Computed values

HSE06 on r2SCAN geometries run on a-InGaZnO4 (cooling rate 270 K/ps), Ga atom (bonded to 5 O; to 4 O without the defect; 3.84 Å from the defect) at an O vacancy holding one H (charge -1; as H on metal; the missing O was bonded to 1 In and 2 Ga; nearest metals Ga at 1.7 Å, Ga at 1.8 Å, In at 2.5 Å, Ga at 3.4 Å and Zn at 3.4 Å) (remark: such values missed their lab check; a learned potential made the glass; metals trap two of the electrons, and in HSE06 such forms are almost never as stable as charge +1; includes a lasting rearrangement of the glass) finished: ⁷¹Ga C_Q = -22.7 MHz